Relaxed structures from a DFT study of the etch step (*O)3Si(OH) + HF(g) + NH3(g) → (*O)3SiF + H2O(g) + NH3(g) (HF replacing OH, with NH3 as the proton's relay) on α-quartz SiO2(10-10) with 7.6 vicinal silanols per nm²

They can include metastable forms, forms that only their symmetry keeps from distorting, and reference structures, such as a clean host or a free molecule. Many lattices were held, and may come from another functional. Learned potentials proposed many of the starting structures, and made any amorphous part.

A slab (1 F, 24 H, 1 N, 70 O and 30 Si atoms), relaxed in r2SCAN+rVV10 with the first 50 atoms held:
126
Lattice="11.1211 0 0 0.9374 11.7659 0 0 0 27.5" pbc="T T F"
O 2.27 1.44 6
O 9.13 3.794 6
O 4.869 6.147 6
O 11.729 8.5 6
O 7.468 10.853 6
H 9.507 0.821 6.15
H 1.326 1.627 6.058
H 5.245 3.174 6.15
H 8.186 3.98 6.058
H 0.985 5.527 6.15
H 3.925 6.333 6.058
H 7.845 7.88 6.15
H 10.785 8.686 6.058
H 3.584 10.234 6.15
H 6.524 11.04 6.058
O 10.154 1.363 6.607
O 5.893 3.716 6.607
O 1.633 6.069 6.607
O 8.493 8.422 6.607
O 4.232 10.776 6.607
Si 2.844 0.477 7.166
Si 9.704 2.83 7.166
Si 5.443 5.183 7.166
Si 1.182 7.536 7.166
Si 8.042 9.889 7.166
O 4.239 1.069 7.729
O 11.099 3.422 7.729
O 6.838 5.776 7.729
O 2.577 8.129 7.729
O 9.437 10.482 7.729
O 1.736 0.404 8.335
O 8.596 2.757 8.335
O 4.335 5.111 8.335
O 11.195 7.464 8.335
O 6.935 9.817 8.335
O 6.589 1.14 8.897
O 2.328 3.493 8.897
O 9.188 5.846 8.897
O 4.928 8.199 8.897
O 11.788 10.553 8.897
Si 5.005 1.33 9.123
Si 0.744 3.684 9.123
Si 7.604 6.037 9.123
Si 3.343 8.39 9.123
Si 10.203 10.743 9.123
Si 8.002 1.723 9.425
Si 3.741 4.076 9.425
Si 10.601 6.429 9.425
Si 6.34 8.782 9.425
Si 2.079 11.135 9.425
O 4.752 2.84 9.646
O 3.083 9.896 9.643
O 9.007 0.483 9.651
O 0.483 5.189 9.653
O 7.341 7.54 9.66
O 4.427 0.286 10.216
O 0.214 2.636 10.227
O 7.083 4.987 10.224
O 2.774 7.331 10.205
O 9.627 9.685 10.206
O 0.941 0.15 10.82
O 7.841 2.515 10.823
O 3.551 4.854 10.817
O 10.377 7.201 10.821
O 6.11 9.569 10.82
Si 0.742 1.648 11.384
Si 7.56 3.999 11.398
Si 3.197 6.324 11.384
Si 10.109 8.693 11.383
Si 5.805 11.053 11.414
O 2.149 2.19 11.98
O 11.485 9.26 11.992
O 7.209 11.63 12.002
O 8.907 4.559 12.114
O 4.522 6.882 12.121
O 6.337 3.937 12.445
O 1.958 6.156 12.404
O 10.753 1.633 12.549
O 8.925 8.59 12.489
O 4.65 10.989 12.527
O 2.813 9.389 12.96
O 9.673 11.753 12.955
Si 7.177 0.199 13.287
O 4.454 2.301 13.293
O 6.889 6.995 13.266
Si 1.264 9.579 13.299
Si 2.859 2.47 13.404
O 11.189 4.676 13.494
Si 9.595 4.881 13.545
Si 5.303 7.229 13.474
Si 10.116 0.562 13.583
Si 5.898 2.935 13.632
Si 1.567 5.25 13.688
Si 8.325 7.644 13.653
O 6.958 1.733 13.761
Si 4.129 10.071 13.818
O 0.929 11.086 13.796
O 2.558 3.99 13.866
O 9.324 6.421 13.968
O 5.091 8.74 13.971
O 0.795 8.539 14.5
O 7.733 11 14.542
O 2.418 1.398 14.554
O 9.026 3.883 14.708
O 4.831 6.243 14.716
H 6.725 11.052 14.711
H 1.499 1.313 14.833
H 8.142 9.533 14.801
H 8.085 3.934 14.949
H 3.871 6.206 14.899
H 1.484 7.059 14.949
H 11.081 8.733 14.938
O 5.263 10.998 14.933
O 9.97 1.281 15.022
H 9.621 2.194 15.009
O 6 3.758 15.032
H 5.575 4.641 15.015
O 1.846 6.143 15.018
O 8.216 8.547 15.011
F 3.134 10.188 15.144
H 3.885 0.061 15.175
H 5.586 9.897 16.046
H 6.822 8.714 16.073
H 5.247 8.283 16.438
N 5.944 9.017 16.559
H 6.113 9.19 17.544

A slab (1 F, 24 H, 1 N, 70 O and 30 Si atoms), relaxed in r2SCAN+rVV10 with the first 50 atoms held:
126
Lattice="11.1211 0 0 0.9374 11.7659 0 0 0 27.5" pbc="T T F"
O 2.27 1.44 6
O 9.13 3.794 6
O 4.869 6.147 6
O 11.729 8.5 6
O 7.468 10.853 6
H 9.507 0.821 6.15
H 1.326 1.627 6.058
H 5.245 3.174 6.15
H 8.186 3.98 6.058
H 0.985 5.527 6.15
H 3.925 6.333 6.058
H 7.845 7.88 6.15
H 10.785 8.686 6.058
H 3.584 10.234 6.15
H 6.524 11.04 6.058
O 10.154 1.363 6.607
O 5.893 3.716 6.607
O 1.633 6.069 6.607
O 8.493 8.422 6.607
O 4.232 10.776 6.607
Si 2.844 0.477 7.166
Si 9.704 2.83 7.166
Si 5.443 5.183 7.166
Si 1.182 7.536 7.166
Si 8.042 9.889 7.166
O 4.239 1.069 7.729
O 11.099 3.422 7.729
O 6.838 5.776 7.729
O 2.577 8.129 7.729
O 9.437 10.482 7.729
O 1.736 0.404 8.335
O 8.596 2.757 8.335
O 4.335 5.111 8.335
O 11.195 7.464 8.335
O 6.935 9.817 8.335
O 6.589 1.14 8.897
O 2.328 3.493 8.897
O 9.188 5.846 8.897
O 4.928 8.199 8.897
O 11.788 10.553 8.897
Si 5.005 1.33 9.123
Si 0.744 3.684 9.123
Si 7.604 6.037 9.123
Si 3.343 8.39 9.123
Si 10.203 10.743 9.123
Si 8.002 1.723 9.425
Si 3.741 4.076 9.425
Si 10.601 6.429 9.425
Si 6.34 8.782 9.425
Si 2.079 11.135 9.425
O 9.008 0.483 9.652
O 4.746 2.837 9.651
O 0.482 5.189 9.654
O 7.343 7.543 9.656
O 3.083 9.894 9.655
O 4.444 0.283 10.227
O 0.225 2.635 10.232
O 7.067 4.993 10.226
O 2.78 7.339 10.21
O 9.611 9.687 10.195
O 0.955 0.148 10.823
O 7.825 2.516 10.817
O 3.534 4.855 10.817
O 10.38 7.209 10.817
O 6.118 9.565 10.822
Si 0.684 1.633 11.41
Si 7.514 3.99 11.406
Si 3.184 6.323 11.391
Si 10.025 8.681 11.382
Si 5.863 11.054 11.405
O 7.238 11.625 12.027
O 2.042 2.164 12.112
O 8.848 4.557 12.136
O 4.507 6.882 12.14
O 11.351 9.276 12.085
O 6.27 3.894 12.425
O 1.919 6.206 12.385
O 8.79 8.556 12.413
O 10.589 1.566 12.46
O 4.688 10.962 12.528
O 2.641 9.307 13.11
O 9.591 11.69 13.203
O 6.872 6.954 13.344
Si 7.073 0.183 13.416
O 4.385 2.299 13.366
Si 1.078 9.598 13.408
Si 2.793 2.526 13.502
O 11.165 4.663 13.453
Si 9.572 4.9 13.543
Si 5.29 7.19 13.511
Si 10.063 0.592 13.642
Si 4.051 9.935 13.587
Si 5.838 2.943 13.667
Si 1.519 5.296 13.668
Si 8.304 7.656 13.673
O 6.898 1.74 13.811
O 2.576 4.095 13.828
O 0.926 11.138 13.845
O 9.355 6.456 13.925
O 5.075 8.742 13.918
O 11.74 8.621 14.644
O 7.446 11.009 14.6
O 2.31 1.598 14.736
O 9.01 3.932 14.732
O 4.763 6.233 14.728
H 3.813 6.238 14.946
H 7.985 9.503 14.893
O 10.069 1.405 15.034
H 1.381 1.553 14.997
H 9.671 2.3 15.026
O 5.988 3.805 15.032
H 8.067 3.975 14.97
H 5.535 4.673 15.042
O 1.733 6.187 15.007
H 1.321 7.077 14.991
O 8.307 8.567 15.005
H 10.836 8.705 14.98
F 3.783 10.667 14.959
H 6.804 11.448 15.28
H 4.085 0.487 15.949
O 4.93 0.2 16.323
H 6.493 8.887 16.594
H 5.699 11.06 16.719
H 4.887 8.884 16.871
N 5.756 9.339 17.132
H 5.926 9.12 18.108

A slab (1 F, 24 H, 1 N, 70 O and 30 Si atoms), relaxed in r2SCAN+rVV10 with the first 50 atoms held:
126
Lattice="11.1211 0 0 0.9374 11.7659 0 0 0 27.5" pbc="T T F"
O 2.27 1.44 6
O 9.13 3.794 6
O 4.869 6.147 6
O 11.729 8.5 6
O 7.468 10.853 6
H 9.507 0.821 6.15
H 1.326 1.627 6.058
H 5.245 3.174 6.15
H 8.186 3.98 6.058
H 0.985 5.527 6.15
H 3.925 6.333 6.058
H 7.845 7.88 6.15
H 10.785 8.686 6.058
H 3.584 10.234 6.15
H 6.524 11.04 6.058
O 10.154 1.363 6.607
O 5.893 3.716 6.607
O 1.633 6.069 6.607
O 8.493 8.422 6.607
O 4.232 10.776 6.607
Si 2.844 0.477 7.166
Si 9.704 2.83 7.166
Si 5.443 5.183 7.166
Si 1.182 7.536 7.166
Si 8.042 9.889 7.166
O 4.239 1.069 7.729
O 11.099 3.422 7.729
O 6.838 5.776 7.729
O 2.577 8.129 7.729
O 9.437 10.482 7.729
O 1.736 0.404 8.335
O 8.596 2.757 8.335
O 4.335 5.111 8.335
O 11.195 7.464 8.335
O 6.935 9.817 8.335
O 6.589 1.14 8.897
O 2.328 3.493 8.897
O 9.188 5.846 8.897
O 4.928 8.199 8.897
O 11.788 10.553 8.897
Si 5.005 1.33 9.123
Si 0.744 3.684 9.123
Si 7.604 6.037 9.123
Si 3.343 8.39 9.123
Si 10.203 10.743 9.123
Si 8.002 1.723 9.425
Si 3.741 4.076 9.425
Si 10.601 6.429 9.425
Si 6.34 8.782 9.425
Si 2.079 11.135 9.425
O 9.005 0.481 9.655
O 4.744 2.835 9.652
O 0.483 5.189 9.652
O 7.347 7.543 9.653
O 3.084 9.897 9.652
O 4.452 0.285 10.227
O 11.313 2.633 10.213
O 7.021 4.981 10.196
O 2.803 7.348 10.236
O 9.647 9.691 10.208
O 0.946 0.156 10.82
O 7.794 2.504 10.817
O 3.537 4.861 10.819
O 10.409 7.213 10.82
O 6.143 9.566 10.819
Si 0.612 1.63 11.4
Si 7.432 3.975 11.385
Si 3.233 6.334 11.422
Si 10.087 8.689 11.387
Si 5.814 11.035 11.404
O 1.933 2.192 12.148
O 8.746 4.573 12.107
O 4.582 6.892 12.125
O 11.426 9.267 12.098
O 7.143 11.601 12.137
O 10.46 1.519 12.388
O 6.173 3.836 12.382
O 8.858 8.602 12.419
O 4.568 10.907 12.43
O 1.999 6.228 12.458
O 11.139 4.605 13.217
O 6.927 7.052 13.325
O 4.267 2.3 13.413
O 2.619 9.333 13.395
O 9.498 11.713 13.389
Si 6.97 0.193 13.512
Si 2.679 2.551 13.538
Si 9.573 4.891 13.453
Si 5.329 7.23 13.522
Si 1.038 9.628 13.484
Si 10.01 0.628 13.66
Si 5.727 2.965 13.677
Si 1.43 5.303 13.667
Si 8.38 7.67 13.657
Si 4.079 9.993 13.674
O 6.762 1.742 13.89
O 2.453 4.087 13.944
O 9.413 6.447 13.852
O 5.109 8.786 13.93
O 12.004 11.186 13.855
O 2.129 1.561 14.726
O 9.04 3.938 14.676
O 4.775 6.25 14.676
O 11.547 8.729 14.717
O 7.374 10.988 14.72
H 0.905 7.044 14.944
H 10.591 8.787 14.909
H 2.8 0.034 14.966
O 10.155 1.506 15.009
H 1.195 1.634 14.987
H 9.734 2.395 15.004
O 5.885 3.869 15
H 8.11 4.012 14.95
H 5.451 4.76 14.972
O 1.277 6.147 15.024
O 8.536 8.544 15.015
H 8.089 9.417 15.024
O 4.128 10.894 15.028
H 6.448 11.055 14.997
H 4.525 6.64 15.579
H 1.803 8.847 16.4
H 3.107 9.851 16.499
F 4.243 7.215 16.897
H 3.498 8.024 16.91
N 2.651 9.043 16.928
H 2.388 9.283 17.877

A slab (1 F, 24 H, 1 N, 70 O and 30 Si atoms), relaxed in r2SCAN+rVV10 with the first 50 atoms held:
126
Lattice="11.1211 0 0 0.9374 11.7659 0 0 0 27.5" pbc="T T F"
O 2.27 1.44 6
O 9.13 3.794 6
O 4.869 6.147 6
O 11.729 8.5 6
O 7.468 10.853 6
H 9.507 0.821 6.15
H 1.326 1.627 6.058
H 5.245 3.174 6.15
H 8.186 3.98 6.058
H 0.985 5.527 6.15
H 3.925 6.333 6.058
H 7.845 7.88 6.15
H 10.785 8.686 6.058
H 3.584 10.234 6.15
H 6.524 11.04 6.058
O 10.154 1.363 6.607
O 5.893 3.716 6.607
O 1.633 6.069 6.607
O 8.493 8.422 6.607
O 4.232 10.776 6.607
Si 2.844 0.477 7.166
Si 9.704 2.83 7.166
Si 5.443 5.183 7.166
Si 1.182 7.536 7.166
Si 8.042 9.889 7.166
O 4.239 1.069 7.729
O 11.099 3.422 7.729
O 6.838 5.776 7.729
O 2.577 8.129 7.729
O 9.437 10.482 7.729
O 1.736 0.404 8.335
O 8.596 2.757 8.335
O 4.335 5.111 8.335
O 11.195 7.464 8.335
O 6.935 9.817 8.335
O 6.589 1.14 8.897
O 2.328 3.493 8.897
O 9.188 5.846 8.897
O 4.928 8.199 8.897
O 11.788 10.553 8.897
Si 5.005 1.33 9.123
Si 0.744 3.684 9.123
Si 7.604 6.037 9.123
Si 3.343 8.39 9.123
Si 10.203 10.743 9.123
Si 8.002 1.723 9.425
Si 3.741 4.076 9.425
Si 10.601 6.429 9.425
Si 6.34 8.782 9.425
Si 2.079 11.135 9.425
O 9.009 0.484 9.653
O 4.745 2.836 9.652
O 0.483 5.188 9.654
O 7.344 7.542 9.652
O 3.082 9.896 9.652
O 4.451 0.285 10.229
O 11.317 2.631 10.213
O 7.052 4.991 10.223
O 2.795 7.343 10.222
O 9.615 9.686 10.191
O 0.952 0.153 10.822
O 7.809 2.51 10.818
O 3.553 4.866 10.819
O 10.394 7.212 10.816
O 6.121 9.561 10.819
Si 0.666 1.639 11.391
Si 7.482 3.98 11.403
Si 3.207 6.333 11.408
Si 10.021 8.68 11.382
Si 5.822 11.037 11.412
O 2.029 2.212 12.06
O 8.813 4.551 12.13
O 11.33 9.281 12.112
O 7.169 11.595 12.104
O 4.515 6.901 12.176
O 6.236 3.864 12.424
O 1.93 6.204 12.388
O 8.757 8.541 12.371
O 10.591 1.571 12.463
O 4.593 10.923 12.461
O 2.594 9.314 13.225
O 9.55 11.745 13.199
O 4.321 2.285 13.397
O 11.148 4.653 13.411
O 6.856 7.024 13.432
Si 7.026 0.165 13.473
Si 2.736 2.557 13.469
Si 9.558 4.905 13.52
Si 1.023 9.597 13.463
Si 10.032 0.611 13.642
Si 5.266 7.241 13.568
Si 4.013 9.989 13.647
Si 5.784 2.934 13.674
Si 1.485 5.318 13.668
Si 8.322 7.683 13.679
O 6.827 1.726 13.87
O 2.531 4.103 13.865
O 9.355 6.458 13.89
O 11.996 11.15 13.874
O 5.019 8.78 13.984
O 2.121 1.602 14.656
O 8.997 3.945 14.721
O 11.62 8.637 14.68
O 7.453 10.998 14.68
O 4.738 6.242 14.753
H 2.593 0.035 14.905
H 1.195 1.722 14.922
H 8.079 9.508 14.947
O 10.06 1.449 15.026
H 9.649 2.339 15.008
O 5.904 3.799 15.042
H 8.06 4.01 14.971
H 5.465 4.679 15.046
O 1.642 6.205 15.011
H 3.806 6.305 15.025
H 1.212 7.088 15.01
O 8.496 8.604 14.989
H 10.688 8.703 14.953
O 3.857 10.872 15.003
H 7.216 11.502 15.599
H 4.288 10.596 16.476
H 5.7 1.411 16.726
N 5.944 0.435 16.866
H 6.081 11.72 17.281
F 4.588 10.543 17.387
H 6.712 0.406 17.528

A slab (1 F, 24 H, 1 N, 70 O and 30 Si atoms), relaxed in r2SCAN+rVV10 with the first 50 atoms held:
126
Lattice="11.1211 0 0 0.9374 11.7659 0 0 0 27.5" pbc="T T F"
O 2.27 1.44 6
O 9.13 3.794 6
O 4.869 6.147 6
O 11.729 8.5 6
O 7.468 10.853 6
H 9.507 0.821 6.15
H 1.326 1.627 6.058
H 5.245 3.174 6.15
H 8.186 3.98 6.058
H 0.985 5.527 6.15
H 3.925 6.333 6.058
H 7.845 7.88 6.15
H 10.785 8.686 6.058
H 3.584 10.234 6.15
H 6.524 11.04 6.058
O 10.154 1.363 6.607
O 5.893 3.716 6.607
O 1.633 6.069 6.607
O 8.493 8.422 6.607
O 4.232 10.776 6.607
Si 2.844 0.477 7.166
Si 9.704 2.83 7.166
Si 5.443 5.183 7.166
Si 1.182 7.536 7.166
Si 8.042 9.889 7.166
O 4.239 1.069 7.729
O 11.099 3.422 7.729
O 6.838 5.776 7.729
O 2.577 8.129 7.729
O 9.437 10.482 7.729
O 1.736 0.404 8.335
O 8.596 2.757 8.335
O 4.335 5.111 8.335
O 11.195 7.464 8.335
O 6.935 9.817 8.335
O 6.589 1.14 8.897
O 2.328 3.493 8.897
O 9.188 5.846 8.897
O 4.928 8.199 8.897
O 11.788 10.553 8.897
Si 5.005 1.33 9.123
Si 0.744 3.684 9.123
Si 7.604 6.037 9.123
Si 3.343 8.39 9.123
Si 10.203 10.743 9.123
Si 8.002 1.723 9.425
Si 3.741 4.076 9.425
Si 10.601 6.429 9.425
Si 6.34 8.782 9.425
Si 2.079 11.135 9.425
O 9.003 0.481 9.655
O 4.743 2.834 9.656
O 0.482 5.188 9.653
O 7.347 7.543 9.652
O 3.087 9.897 9.652
O 4.454 0.28 10.219
O 11.318 2.633 10.219
O 7.03 4.982 10.198
O 2.767 7.342 10.216
O 9.666 9.696 10.229
O 0.944 0.15 10.82
O 7.799 2.509 10.817
O 3.52 4.859 10.817
O 10.41 7.214 10.822
O 6.159 9.565 10.821
Si 0.623 1.625 11.401
Si 7.447 3.982 11.39
Si 3.205 6.335 11.404
Si 10.141 8.698 11.403
Si 5.85 11.044 11.392
O 1.96 2.17 12.134
O 8.76 4.573 12.122
O 4.563 6.926 12.056
O 11.505 9.263 12.075
O 7.202 11.618 12.08
O 10.486 1.516 12.407
O 6.182 3.863 12.384
O 4.631 10.93 12.443
O 2.007 6.229 12.479
O 8.951 8.625 12.491
O 6.946 7 13.134
O 11.143 4.625 13.244
O 4.299 2.285 13.399
Si 5.369 7.217 13.42
O 2.7 9.366 13.375
O 9.527 11.698 13.393
Si 7.006 0.21 13.47
Si 2.707 2.52 13.524
Si 9.574 4.887 13.48
Si 1.111 9.612 13.477
Si 8.346 7.645 13.629
Si 10.043 0.608 13.671
Si 5.75 2.967 13.664
Si 1.45 5.291 13.687
Si 4.161 9.988 13.673
O 6.811 1.76 13.845
O 2.465 4.055 13.92
O 9.366 6.431 13.916
O 5.193 8.767 13.875
O 0.906 11.162 13.862
O 4.87 6.246 14.614
O 2.185 1.515 14.711
O 9.054 3.905 14.685
O 11.666 8.659 14.676
O 7.338 11.031 14.669
H 7.932 9.428 14.899
H 6.39 11.134 14.863
O 10.18 1.478 15.026
H 1.255 1.576 14.989
H 9.768 2.371 15.014
O 5.905 3.846 15.007
H 8.121 3.957 14.954
H 5.491 4.745 14.975
O 8.23 8.497 15.009
H 10.746 8.749 14.956
O 4.316 10.873 15.034
H 3.87 11.753 15.022
O 1.347 6.083 15.071
H 1.13 7.032 15.063
H 4.331 6.67 15.353
F 3.75 7.511 16.462
H 6.482 8.659 16.491
H 5.352 9.855 16.641
H 4.592 8.125 16.745
N 5.644 8.947 16.995
H 5.874 9.031 17.979

A slab (1 F, 19 H, 69 O and 30 Si atoms), relaxed in r2SCAN+rVV10 with the first 50 atoms held:
119
Lattice="11.1211 0 0 0.9374 11.7659 0 0 0 27.5" pbc="T T F"
O 2.27 1.44 6
O 9.13 3.794 6
O 4.869 6.147 6
O 11.729 8.5 6
O 7.468 10.853 6
H 9.507 0.821 6.15
H 1.326 1.627 6.058
H 5.245 3.174 6.15
H 8.186 3.98 6.058
H 0.985 5.527 6.15
H 3.925 6.333 6.058
H 7.845 7.88 6.15
H 10.785 8.686 6.058
H 3.584 10.234 6.15
H 6.524 11.04 6.058
O 10.154 1.363 6.607
O 5.893 3.716 6.607
O 1.633 6.069 6.607
O 8.493 8.422 6.607
O 4.232 10.776 6.607
Si 2.844 0.477 7.166
Si 9.704 2.83 7.166
Si 5.443 5.183 7.166
Si 1.182 7.536 7.166
Si 8.042 9.889 7.166
O 4.239 1.069 7.729
O 11.099 3.422 7.729
O 6.838 5.776 7.729
O 2.577 8.129 7.729
O 9.437 10.482 7.729
O 1.736 0.404 8.335
O 8.596 2.757 8.335
O 4.335 5.111 8.335
O 11.195 7.464 8.335
O 6.935 9.817 8.335
O 6.589 1.14 8.897
O 2.328 3.493 8.897
O 9.188 5.846 8.897
O 4.928 8.199 8.897
O 11.788 10.553 8.897
Si 5.005 1.33 9.123
Si 0.744 3.684 9.123
Si 7.604 6.037 9.123
Si 3.343 8.39 9.123
Si 10.203 10.743 9.123
Si 8.002 1.723 9.425
Si 3.741 4.076 9.425
Si 10.601 6.429 9.425
Si 6.34 8.782 9.425
Si 2.079 11.135 9.425
O 9.006 0.482 9.652
O 4.746 2.835 9.651
O 0.485 5.19 9.65
O 7.343 7.542 9.655
O 3.085 9.896 9.655
O 4.445 0.283 10.225
O 0.21 2.635 10.23
O 7.067 4.987 10.22
O 2.793 7.345 10.22
O 9.619 9.688 10.196
O 0.938 0.15 10.822
O 7.81 2.505 10.822
O 3.555 4.866 10.816
O 10.389 7.212 10.815
O 6.11 9.557 10.821
Si 0.693 1.642 11.412
Si 7.52 3.988 11.4
Si 3.204 6.33 11.402
Si 10.025 8.681 11.384
Si 5.809 11.035 11.4
O 2.084 2.183 12.037
O 8.871 4.543 12.103
O 11.336 9.266 12.123
O 7.154 11.575 12.104
O 4.522 6.901 12.159
O 6.286 3.912 12.432
O 1.934 6.217 12.388
O 8.759 8.55 12.377
O 10.644 1.586 12.519
O 4.586 10.927 12.461
O 9.577 11.713 13.072
O 4.385 2.289 13.318
O 2.585 9.308 13.26
Si 7.085 0.213 13.393
O 11.184 4.65 13.421
O 6.87 6.997 13.416
Si 2.787 2.534 13.46
Si 9.596 4.892 13.509
Si 5.28 7.216 13.548
Si 1.005 9.588 13.485
Si 4.021 9.948 13.604
Si 10.023 0.607 13.65
Si 5.818 2.956 13.654
Si 1.531 5.293 13.661
Si 8.334 7.655 13.662
O 6.884 1.751 13.82
O 2.602 4.101 13.798
O 9.382 6.452 13.865
O 5.056 8.774 13.941
O 11.97 11.132 13.908
O 2.118 1.721 14.676
O 9.008 3.954 14.707
O 4.743 6.247 14.745
O 11.631 8.602 14.692
O 7.505 11.049 14.654
H 2.305 0.79 14.837
H 8.096 9.459 14.948
F 3.872 10.832 14.919
O 9.768 1.35 15.045
H 9.542 2.3 15.024
O 5.932 3.798 15.031
H 8.073 4.034 14.959
O 1.722 6.176 15.007
H 3.797 6.27 14.98
H 1.276 7.049 15.017
O 8.486 8.559 14.994
H 10.705 8.651 14.981
H 5.479 4.668 15.051
H 7.428 11.516 15.492

A slab (1 F, 19 H, 69 O and 30 Si atoms), relaxed in r2SCAN+rVV10 with the first 50 atoms held:
119
Lattice="11.1211 0 0 0.9374 11.7659 0 0 0 27.5" pbc="T T F"
O 2.27 1.44 6
O 9.13 3.794 6
O 4.869 6.147 6
O 11.729 8.5 6
O 7.468 10.853 6
H 9.507 0.821 6.15
H 1.326 1.627 6.058
H 5.245 3.174 6.15
H 8.186 3.98 6.058
H 0.985 5.527 6.15
H 3.925 6.333 6.058
H 7.845 7.88 6.15
H 10.785 8.686 6.058
H 3.584 10.234 6.15
H 6.524 11.04 6.058
O 10.154 1.363 6.607
O 5.893 3.716 6.607
O 1.633 6.069 6.607
O 8.493 8.422 6.607
O 4.232 10.776 6.607
Si 2.844 0.477 7.166
Si 9.704 2.83 7.166
Si 5.443 5.183 7.166
Si 1.182 7.536 7.166
Si 8.042 9.889 7.166
O 4.239 1.069 7.729
O 11.099 3.422 7.729
O 6.838 5.776 7.729
O 2.577 8.129 7.729
O 9.437 10.482 7.729
O 1.736 0.404 8.335
O 8.596 2.757 8.335
O 4.335 5.111 8.335
O 11.195 7.464 8.335
O 6.935 9.817 8.335
O 6.589 1.14 8.897
O 2.328 3.493 8.897
O 9.188 5.846 8.897
O 4.928 8.199 8.897
O 11.788 10.553 8.897
Si 5.005 1.33 9.123
Si 0.744 3.684 9.123
Si 7.604 6.037 9.123
Si 3.343 8.39 9.123
Si 10.203 10.743 9.123
Si 8.002 1.723 9.425
Si 3.741 4.076 9.425
Si 10.601 6.429 9.425
Si 6.34 8.782 9.425
Si 2.079 11.135 9.425
O 9.006 0.482 9.653
O 4.747 2.836 9.65
O 0.484 5.189 9.653
O 7.343 7.542 9.656
O 3.084 9.895 9.655
O 4.445 0.285 10.224
O 11.318 2.631 10.217
O 7.057 4.989 10.221
O 2.79 7.343 10.217
O 9.634 9.692 10.208
O 0.95 0.151 10.821
O 7.809 2.505 10.82
O 3.538 4.859 10.816
O 10.396 7.213 10.817
O 6.122 9.568 10.82
Si 0.653 1.634 11.401
Si 7.492 3.981 11.402
Si 3.2 6.327 11.398
Si 10.05 8.683 11.393
Si 5.827 11.047 11.404
O 2.002 2.203 12.088
O 8.831 4.545 12.119
O 4.533 6.883 12.136
O 11.373 9.264 12.122
O 7.179 11.614 12.089
O 10.545 1.536 12.441
O 6.245 3.873 12.418
O 1.933 6.229 12.391
O 8.792 8.558 12.398
O 4.619 10.95 12.481
O 2.623 9.334 13.296
O 9.533 11.706 13.28
O 4.326 2.29 13.369
O 11.172 4.635 13.401
O 6.894 6.969 13.382
Si 7.019 0.203 13.456
Si 2.732 2.542 13.498
Si 9.584 4.889 13.509
Si 5.306 7.212 13.513
Si 1.038 9.598 13.488
Si 4.068 9.966 13.632
Si 10.031 0.607 13.664
Si 5.769 2.958 13.67
Si 1.508 5.309 13.66
Si 8.343 7.651 13.666
O 2.577 4.12 13.823
O 6.816 1.743 13.871
O 9.396 6.448 13.874
O 5.112 8.772 13.88
O 11.989 11.144 13.89
O 2.167 1.627 14.696
O 9.008 3.942 14.71
O 4.755 6.267 14.726
O 11.643 8.626 14.698
O 7.42 10.999 14.668
O 10.062 1.457 15.032
H 1.247 1.674 14.983
H 9.66 2.351 15.017
O 5.912 3.829 15.025
H 8.071 4.012 14.962
H 5.472 4.705 15.038
O 1.665 6.189 15.009
H 3.813 6.304 14.966
H 1.233 7.07 15.014
O 8.467 8.534 15.012
H 10.717 8.686 14.982
H 8.057 9.425 14.998
F 4.029 10.77 14.987
H 6.613 11.248 15.131
